Calculations on a free-standing (001) slab of antipolar orthorhombic (Pbca) ZrO₂ with 6 cation layers (indexed on a 10.1 × 5.3 × 5.1 Å cell, bare, doped with 1 La for Zr and 1 interstitial H per 53 Å² cell, dopants in the second cation layer) with one-shot HSE06 on r2SCAN+rVV10 orbitals and geometries (remark: the same calculation in r2SCAN+rVV10 missed its lab check; includes a rearrangement of a face with the dopants in the middle) yield a La segregation energy with respect to the middle of the slab (negative values favour segregation) of -1.218 eV per La.